## SrSc3(BO3)4(10-11) surface [R32], O termination above O and Sc
r²SCAN results
work function: 6.42 eV

## NiPt2O6 (nickel platinum oxide) [P-31m], (0001) surface, a half-occupied layer of Ni termination above 3 O
r²SCAN results
work function: 6.50 eV

## SrPtAuSn2 intermetallic [P4/nmm], (101) surface, 2 Sr termination above AuSn
r²SCAN results
work function: 2.30 eV

## Sc4RuCu2Ga intermetallic [R-3m], (0001) surface, Sc termination above Ru
r²SCAN results
work function: 2.93 eV

## Fe5CoGe6 (iron cobalt germanide) [P2/m], (001) surface, a half-occupied layer of FeGe termination above Ge and FeCo
r²SCAN results
work function: 4.46 eV

## VFe2B4 [Immm], (011) surface, ending in V over Fe
r²SCAN results
work function: 3.63 eV

## Bi3RhO7 [C2221], (111) surface, ending in O over Bi and BiO
r²SCAN results
work function: 4.71 eV

## Ti5Te [Cmmm], (010) surface, ending in 2 Ti over 2 Ti
r²SCAN results
work function: 4.01 eV